Calculated properties

Compound; Space group; System; Theory; Remark; Result
Ti2N; P42/mnm; P trapped at a vacancy of N, P next to 6 Ti, including the vacancy's formation, P taken from P2 gas, removed N referred to the pure element; RPBE on rescaled r2SCAN geometries; not checked against measurements; "solution energy (without zero-point energy) 1.90 eV; solution energy (with zero-point energy from r2SCAN) 1.96 eV"
reaction Ta(NH2)(Cp)* → TaCp(NH)* + H* on N-terminated ε-TaN(10-11); -; -; harmonic transition-state theory on optB88-vdW//rev-vdW-DF2; "the same calculation in rev-vdW-DF2 missed its lab check on barriers; the barrier may be too low, as DFT didn't follow the whole path"; "log10 of the forward rate constant in s⁻¹ (200 °C) 9.3; log10 of the forward rate constant in s⁻¹ (300 °C) 9.9; log10 of the forward rate constant in s⁻¹ (400 °C) 10.4; log10 of the backward rate constant in s⁻¹ (300 °C, per site at unit coverages) -0.5"
ordered Hf0.5Zr0.5O2; P-1; silver-on-zirconium substitution (Ag_Zr), ordered structure, atoms exchanged with the bulk elements; HSE06 hybrid DFT; "a hybrid suits this metal reservoir poorly; not checked against measurements"; "formation energy with Fermi level in mid gap 11.50 eV; most stable charge with Fermi level in mid gap -2 e; formation energy with Fermi level at valence band top (charge +1) 12.21 eV; formation energy with Fermi level at valence band top (charge -1) 14.87 eV; formation energy with Fermi level at valence band top (charge -2) 16.95 eV; formation energy with Fermi level at valence band top (charge -3) 19.93 eV"
Al2O3(0001) (α phase, clean surface); -; Ti atom (bonded to 4 O, and to 3 O of the surface) of intact adsorbed Ti(OMe)4, at a coverage of 0.73/nm²; r2SCAN+rVV10; -; "shortest bond length Ti-O 1.84 Å; longest bond length Ti-O 2.05 Å; shortest bond length Ti-O (to the surface) 2.16 Å; longest bond length Ti-O (to the surface) 2.23 Å; height above the adsorbate-free surface's top heavy atom 1.6 Å"
loss of one H atom from adsorbed CH2CHCHC to the surface, forming CHCHCHC* and H*, on Al-terminated Ni2Al3(10-11); -; -; harmonic transition-state theory on r2SCAN+rVV10//rev-vdW-DF2; the same calculation in rev-vdW-DF2 missed its lab check on barriers; "log10 of the forward rate constant in s⁻¹ (200 °C) 4.0; log10 of the forward rate constant in s⁻¹ (300 °C) 5.6; log10 of the forward rate constant in s⁻¹ (400 °C) 6.6; log10 of the backward rate constant in s⁻¹ (300 °C, per site at unit coverages) 4.9"
4H-SiC(000-1), with one H on each top C atom; -; etch step (*Si)3CH + O(g) → (*Si)3C• + OH(g) (O• taking H), 0.98 nm² cell; r2SCAN+rVV10; on the hexagonally stacked one of this polytype's two terraces; "zero-point correction to the transition-state energy (relative to the separated reactants) -0.08 eV; zero-point correction to the reaction energy (from the separated reactants to the separated products) -0.07 eV"
amorphous In-Ga oxide (In:Ga = 1:5); -; "In atom (with a share of the trapped electrons; neighbours O at 2.14, 2.16, 2.29 and 2.41 Å; nearest metal Ga at 2.66 Å; 1.81 Å from the defect) at an O vacancy (charge 0; the missing O was bonded to 1 In and 2 Ga; nearest metals In at 1.8 Å, Ga at 1.8 Å, Ga at 3.0 Å, Ga at 3.1 Å and Ga at 3.5 Å)"; HSE06 ΔSCF on r2SCAN geometries; "not checked against measurements; a learned potential made the glass"; core-level In 3d binding-energy shift (relative to its element's mean in the defect-free film) -0.20 eV
gas-phase dissociative electron attachment e⁻ + SiCl3(NHtBu) → SiCl2(NHtBu) + Cl⁻; -; -; CCSD(T)//ωB97X-D3(BJ); not checked against measurements; thermochemical threshold energy at 0 K 1.25 eV
reaction MoH2Cp2* → MoH2(cyclo[CCHCHCHCH])(Cp)* + H* on Mo(110) precovered with 11.4 H per nm²; -; cell cross-section 1.75 nm^2; harmonic transition-state theory on r2SCAN+rVV10//rev-vdW-DF2; "the same calculation in rev-vdW-DF2 missed its lab check on clean surfaces' barriers; an adsorbate's ring lies on the surface, and has nearly left its metal; an adsorbed state may be short-lived; the barrier may be far too high, as the path may not begin at the reactant's lowest pose; may be too fast, as any rise to the separated fragments isn't counted"; "log10 of the forward rate constant in s⁻¹ (200 °C) 2.0; log10 of the forward rate constant in s⁻¹ (300 °C) 4.0; log10 of the forward rate constant in s⁻¹ (400 °C) 5.4"
surface-hydroxylated m-HfO2(-111) (2.3 OH_t and 2.3 OH_br per nm²); -; "surface O atom (bonded to 3 Hf, and to Hf of the adsorbate; 1.3 Å below the adsorbate-free surface's top heavy atom) beside the adsorbed product of the step O-Hf(OtBu)3* + H2O → O-Hf(OH)(OtBu)2* + tBuOH (earlier: Hf(OtBu)4 binds at O-H and loses OtBu as tBuOH), at a coverage of 0.76/nm²"; r2SCAN+rVV10; the product may have lower forms; "shortest bond length O-Hf 2.19 Å; longest bond length O-Hf 2.32 Å; bond length O-Hf (to the adsorbate) 2.14 Å"
interstitial Cl in the Cu(100) subsurface; -; 1.7 Cl atoms/nm², lowest-energy site 2.15–4.3 Å below the surface; r2SCAN+rVV10 on rescaled rev-vdW-DF2 geometries; "the same calculation in rev-vdW-DF2 missed its lab check on pure metals; metastable, as a structure with a displaced host atom lies over 1 eV lower"; "absorption energy (Cl taken from gaseous HCl minus ½ H2, negative if exothermic) 4.79 eV; energy relative to Cl on the surface 6.30 eV"
zinc oxide; -; complex formed by a silver-on-zinc substitution and a sodium-on-zinc substitution (Ag_Zn–Na_Zn), charge 0, Cs symmetry, atom: the defect's Na, with 4 O as neighbours; HSE06 at r2SCAN's lattice; -; single-atom (Einstein) wavenumber (stiffest axis, with all other atoms held) 282 cm-1